Computed values

With ωB97X-D3(BJ), we obtain for gaseous Co(CO)2(NO)(OH2)⁺ (doublet, cation of: aquadicarbonyl(nitrosyl)cobalt) a shortest Co–C bond length (central atom to ligand) of 1.943 Å, a maximum Co–C distance (central atom to ligand) of 1.975 Å, a r(Co-N) of 1.819 Å, a distance from the cobalt centre to a ligand oxygen atom of 2.065 Å, a C–Co–C valence angle of 100 degrees and a smallest carbon–cobalt–nitrogen angle of 101 degrees.

With PBE0-D3(BJ), we obtain for gaseous Co(C2Me2)(CO)2(NO) (C2Me2: 2-butyne) a shortest center-to-ligand Co-C distance of 1.782 Å, a maximum centre–ligand Co–C bond distance of 2.129 Å, a d(Co-N), centre to ligand of 1.686 Å, an intrinsic atomic orbital charge on the central Co of 0.77 e and a q(Co) of the central atom from Bader analysis of 0.72 e.

Calculations on gaseous Co(EtCp)⁺ (quartet, cation of: (ethylcyclopentadienyl)cobalt) with ωB97X-D3(BJ) yield a shortest Co–C bond length (central atom to ligand) of 2.136 Å and a maximum Co–C distance (central atom to ligand) of 2.170 Å.

Calculations on gaseous CoCp(chd) (chd: 1,3-cyclohexadiene) with PBE0-D3(BJ) yield a shortest center-to-ligand Co-C distance of 1.953 Å, a maximum centre–ligand Co–C bond distance of 2.098 Å, an intrinsic atomic orbital charge on the central Co of 0.85 e and a q(Co) of the central atom from Bader analysis of 0.66 e.

With ωB97X-D3(BJ), we obtain for gaseous Co(CO)(NO)(CNMe)⁺ (doublet, cation of: carbonyl(methyl isocyanide)(nitrosyl)cobalt) a shortest Co–C bond length (central atom to ligand) of 1.946 Å, a maximum Co–C distance (central atom to ligand) of 1.988 Å, a distance from the cobalt centre to a ligand nitrogen atom of 1.775 Å, a C–Co–C valence angle of 103 degrees, a smallest carbon–cobalt–nitrogen angle of 122 degrees and a largest C–Co–N bond angle of 135 degrees.

With ωB97X-D3(BJ), we obtain for gaseous Co(allyl)(CO)2⁻ (doublet, anion of: (allyl)dicarbonylcobalt) a shortest Co–C bond length (central atom to ligand) of 1.753 Å, a maximum Co–C distance (central atom to ligand) of 2.130 Å, a C–Co–C valence angle of 114 degrees, a smallest C-Co-allyl angle of 116 degrees and a largest C-Co-allyl angle of 122 degrees.

Calculations on gaseous Co(MeCp)(CO)⁺ (quartet, cation of: carbonyl(methylcyclopentadienyl)cobalt) with ωB97X-D3(BJ) (remark: a ground state's spin is unsure) yield a shortest Co–C bond length (central atom to ligand) of 1.993 Å, a maximum Co–C distance (central atom to ligand) of 2.232 Å and a C-Co-MeCp angle of 140 degrees.

With ωB97X-D3(BJ), we obtain for gaseous Co(MeCp)(CO)2 (name: dicarbonyl(methylcyclopentadienyl)cobalt) a shortest Co–C bond length (central atom to ligand) of 1.747 Å, a maximum Co–C distance (central atom to ligand) of 2.104 Å, a C–Co–C valence angle of 94 degrees, a smallest C-Co-MeCp angle of 132 degrees and a largest C-Co-MeCp angle of 133 degrees.

With PBE0-D3(BJ), we obtain for gaseous CoCp(vtms)(CO) (vtms: vinyltrimethylsilane) a shortest center-to-ligand Co-C distance of 1.719 Å, a maximum centre–ligand Co–C bond distance of 2.095 Å, an intrinsic atomic orbital charge on the central Co of 0.77 e and a q(Co) of the central atom from Bader analysis of 0.64 e.

With ωB97X-D3(BJ), we obtain for gaseous Co(CO)3(NO)⁻ (doublet, anion of: tricarbonyl(nitrosyl)cobalt) a shortest Co–C bond length (central atom to ligand) of 1.764 Å, a maximum Co–C distance (central atom to ligand) of 1.784 Å, a r(Co-N) of 1.810 Å, a minimum bond angle θ(C–Co–C) of 102 degrees, a largest carbon–cobalt–carbon bond angle of 112 degrees and a smallest carbon–cobalt–nitrogen angle of 110 degrees.

With ωB97X-D3(BJ), we obtain for gaseous Co(allyl)(CO)2 (name: (allyl)dicarbonylcobalt) a shortest Co–C bond length (central atom to ligand) of 1.759 Å, a maximum Co–C distance (central atom to ligand) of 2.032 Å, a C–Co–C valence angle of 100 degrees and a C-Co-allyl angle of 130 degrees.

With ωB97X-D3(BJ), we obtain for gaseous CoMe(CO) (name: carbonyl(methyl)cobalt) a shortest Co–C bond length (central atom to ligand) of 1.833 Å, a maximum Co–C distance (central atom to ligand) of 1.983 Å and a C–Co–C valence angle of 179 degrees.

Calculations on gaseous Co(CO)4⁺ (triplet, cation of: tetracarbonylcobalt) with ωB97X-D3(BJ) (remark: a ground state's spin is unsure) yield a shortest Co–C bond length (central atom to ligand) of 1.986 Å, a maximum Co–C distance (central atom to ligand) of 1.999 Å, a minimum bond angle θ(C–Co–C) of 98 degrees and a largest carbon–cobalt–carbon bond angle of 147 degrees.